We ran HISS on an O vacancy near the interface of nitrided SiO2 on the polar faces of 4H-SiC (4.3 Å into the amorphous SiO2 from interface 2, the C face, (000-1), of 4H-SiC against nitrided SiO2, at a site bonded to 2 Si, Fermi level at the VBM of 4H-SiC, against O2 molecules) (remark: one site in one model; not converged with the cell's size; not checked against measurements) and found that its E_f (q = +2) is 5.27 eV.

We ran r²SCAN+rVV10//rev-vdW-DF2 on NbHCp adsorbed on Si-terminated NbSi2(10-12) (remark: the same calculation in rev-vdW-DF2 missed its lab check) and found that its formation energy, ΔE_form, using solid Nb, CH4 gas and H2 gas as references is 3.26 eV.

When oxygen interstitial (O_i) in a-In-Ga-Zn-O with In:Ga:Zn = 2:1:3 (at a site where it rests at charge 0 as a peroxide ion, with O bonded to Zn at 2.01 Å, Zn at 2.01 Å, Zn at 2.05 Å, and O bonded to Zn at 1.92 Å, In at 2.20 Å, Fermi level at the conduction band minimum, against ½O2) is calculated with HSE06 (relaxed in HSE06) (remark: a learned potential made the glass; not checked against measurements, and a related check on crystals missed; one site in one model), the E_f (q = 0) is 0.77 eV, the E_f (q = -1) is 0.24 eV and the E_f (q = -2) is -1.02 eV.

When surface-bound MoO(NH)(OH) on (001)-oriented, Mo/N-terminated beta-phase Mo2N is calculated with rev-vdW-DF2 (remark: this method missed its lab check), the reaction energy to form it from solid molybdenum and gaseous NH3, H2O and H2 is -2.38 eV.

We ran optB88-vdW//rev-vdW-DF2 on atomic Rh adsorbed on Rh(111) (remark: the same calculation in rev-vdW-DF2 missed its lab check) and found that its formation energy, Rh(s) reference is 1.47 eV.

We ran HISS on an interstitial N2 molecule in amorphous Ga2O3 (at a site beside a void where it rests at charge 0 as an N2 molecule, with N bonded to no metal, and N bonded to no metal, Fermi level at the conduction band minimum, against N2 gas) (remark: a learned potential made the glass; not checked against measurements; without dispersion; one site in one model) and found that its E_f (q = 0) is 0.15 eV.

When interstitial H near the interface of amorphous HfO2 on amorphous SiO2 (2.5 Å into the amorphous SiO2 from interface 2, bonded to 1 O at charge +1, bonded to 1 Si at charge -1, Fermi level at the VBM of amorphous HfO2, against H2 molecules) is calculated with hybrid DFT (HSE06) (remark: one site in one model; not converged with the cell's size; not checked against measurements), the E_f (q = -1) is 3.98 eV.

When Ta(NH)Cl adsorbed on N-terminated ε-TaN(10-11) is calculated with RPBE//rev-vdW-DF2 (remark: the same calculation in rev-vdW-DF2 missed its lab check), the reaction energy to form it from solid tantalum and gaseous HCl, NH3 and H2 is -2.67 eV.